Computed values

bare amorphous InGaZnO4, surface Zn atom (bonded to 3 O, and to O of the adsorbate; 1.6 Å below the adsorbate-free surface's top heavy atom) beside intact adsorbed CoCp(CO)2, coverage 0.86 per nm² by HSE06 ΔSCF on r2SCAN+rVV10 geometries (remark: its lab check passed, but had no case like this; one small patch, and a learned potential made the glass; its calibration, in a metal, may not carry over; a bond of the surface opens) => Zn 2p3/2 core-level binding energy (CLBE, from the surface's pre-adsorption vacuum level, aligned to one measured peak) 1027.51 eV
(110) face of bare tungsten, ordered monolayer of the carboxylic acid C13H26O2 (R-COOH → RCOO* + ½ H2, R = dodecyl) by rev-vdW-DF2 (remark: this kind of calculation missed its lab check; at one density or more, a carboxylate has bent over, and binds through its carbon too; at one density or more, a packing with broken molecules is lower, so the layer may not last) => most stable coverage by energy per molecule (among 3.54, 4.04 and 4.72) 3.54 molecules/nm²
β-Si$_3$N$_4$(0001), surface coverage 6.0 NH$_2$ nm⁻² and 6.0 NH nm⁻², reaction N-ZrCl3* + NH3 → N-ZrCl2(NH2)* + HCl (co-reactant's ligand exchange; following N-H* + ZrCl4 → N-ZrCl3* + HCl; the grafted Zr is bonded to one N and three NH2 of the surface), A = 1.50 nm² per surface cell by transition-state theory on HSE06-D3(BJ)//r2SCAN+rVV10 (remark: r2SCAN+rVV10 missed its lab check on barriers; the products lie above the transition state; the saddle may be that of another motion) => base-10 logarithm of the rate constant (s⁻¹) at 300 °C, with the adsorbed state as the initial state 1.4, base-10 logarithm of the rate constant (s⁻¹) at 400 °C, with the adsorbed state as the initial state 3.1
bare, unpassivated (0001) surface of the α polymorph of Al$_2$O$_3$, Cl atom (in Cl5Si2; bonded to Si, and to Al of the surface; Cl-Si 2.39 Å, Cl-surface Al 2.39 Å) of reacted Si2Cl6 (split into Cl5Si2 (on Al and O) and Cl (on Al)), 0.73 nm⁻² coverage by PBEsol ΔSCF on r2SCAN+rVV10 geometries (remark: not checked against measurements; other products may be lower) => Cl 2p3/2 core-level shift with respect to Si-bound Cl in gaseous Si$_2$Cl$_6$ -2.59 eV
GaAs (F-43m) with Se replacing 1.56% of the As atoms (3.4×10²⁰ cm⁻³), neutral dopants on a regular lattice, r2SCAN cell of the dopant-free crystal, SOC off by TASK on r2SCAN geometries (remark: not checked against measurements; the sampled k-points may miss some valleys) => Fermi level position with respect to the conduction band edge (E$_F$ − E$_c$) 0.566 eV
Ta at the Σ7 (0001) twist grain boundary in hcp Ru, one solute atom per 1.33 nm² by r2SCAN (remark: this method missed its lab check) => ΔE$_{seg}$ for the most stable segregation site, bulk Ru substitutional reference (negative = attractive) -0.34 eV
MoO(H$_2$O)(NH)* on the Mo/N-terminated β-Mo$_2$N(001) surface by rev-vdW-DF2 => shortest bond between an Mo atom of the adsorbate and an Mo atom of the surface 2.65 Å, shortest N-Mo distance (adsorbate N, surface Mo) 2.06 Å, shortest O-Mo distance (adsorbate O, surface Mo) 2.00 Å, Mo–N bond length in the adsorbate 1.91 Å, N–H bond length in the adsorbate 1.02 Å, maximum Mo–O bond distance in the adsorbate 2.29 Å
amorphous InGaZnO_x (In/Ga/Zn molar ratio 4/2/3), In atom (bonded to 5 O at 2.04 to 2.31 Å), sample 4, generated by quenching, no defect introduced by r2SCAN with semicore states (remark: such values missed their lab check, which had only other elements; a learned potential made the glass) => ¹¹⁵In quadrupolar coupling constant C_Q -251 MHz
the reaction CH3OH* + Cl* → CH3O* + HCl* on Rh(111) precovered with 6.0 Cl per nm², 1.01 nm² cell by optB88-vdW//rev-vdW-DF2 (remark: the same calculation in rev-vdW-DF2 missed its lab check on clean surfaces' barriers; the clean surface's value is doubtful) => change in apparent activation energy relative to the clean surface, both measured from the gas phase 0.47 eV
ion-pair production in the gas phase (e + CH$_3$Cl → CH$_2$Cl⁺ + H⁻ + e) by B2GP-PLYP-D3(BJ)//ωB97X-D3(BJ) (remark: not checked against measurements) => 0 K thermochemical threshold energy 12.33 eV
gas-phase dissociative ionization e⁻ + Hhfac → CF3C(OH)CC(O)CF3 + H⁺ + 2 e⁻, parent molecule: hexafluoroacetylacetone (enol) by r2SCAN-D4//ωB97X-D3(BJ) => 0 K thermochemical threshold energy 18.45 eV
ion-pair production in the gas phase (e + WCl$_2$Br$_2$ → WClBr$_2$⁺ + Cl⁻ + e) by PBE0-D3(BJ)//ωB97X-D3(BJ) (remark: not checked against measurements; a ground state's spin is unsure) => 0 K thermochemical threshold energy 8.40 eV
C (#227), Cl$_{i}$, N$_{defect}$ = 1e20 cm^-3, charge state +1, free-carrier scattering omitted by PBEsol (partly with r2SCAN force constants) + T-matrix and Boltzmann transport (remark: the same calculation in r2SCAN missed its lab check on dopants that give free carriers; from a small supercell, whose images affect the defect strongly) => κ$_{lat}$ at room temperature with boundary scattering (L = 20 nm) 59.0 W m⁻¹ K⁻¹, κ$_{lat}$ at room temperature with boundary scattering (L = 100 nm) 141 W m⁻¹ K⁻¹, κ$_{lat}$ at room temperature with boundary scattering (L = 1000 nm) 245 W m⁻¹ K⁻¹
wurtzite AlN with Mg on 16.7% of the cation sites and Si on 16.7% of the cation sites, (0001) film at +3% biaxial strain, one quasi-random Al32Mg8Si8N48 cell, single domain by r2SCAN+rVV10 (remark: not checked against measurements) => elastic constant C$_{11}$ 320 GPa, elastic constant C$_{12}$ 92 GPa, elastic constant C$_{13}$ 103 GPa, elastic constant C$_{33}$ 264 GPa, elastic constant C$_{44}$ 123 GPa
aminated monoclinic HfO2(001), with 3.8 bridging NH2 and 3.8 bridging OH per nm², C atom (in C2H3O2; bonded to 2 O and C) of reacted acetic acid (split into C2H3O2 (on Hf) and H (on N)), coverage 0.95 per nm² by PBEsol ΔSCF on r2SCAN+rVV10 geometries (remark: its lab check passed, but had no case like this; the surface is metastable, as it has a lower form; other products may be lower; less sure, as electrons probably drifted into a level that the hole pulls down) => C 1s core-level binding energy (CLBE, from the surface's pre-adsorption vacuum level, aligned to one measured peak) 292.99 eV
YB2C2 (P4/mbm), r2SCAN structure by LAK => average carrier speed at the Fermi level 8.24 ×10⁵ m/s